Calculated properties

| crystal | symmetry | method | remark | Fermi surface area summed over both spins [Å⁻²] | mean Fermi velocity [×10⁵ m/s] | density of states at the Fermi level [states/(eV atom)] |
|---|---|---|---|---|---|---|
| SrAg<sub>5</sub> | P6/mmm | r²SCAN | not checked against measurements | 25.8 | 10.3 | 0.358 |
| epsilon-NiIn | - | LAK | not checked against measurements | 22.3 | 7.44 | 0.395 |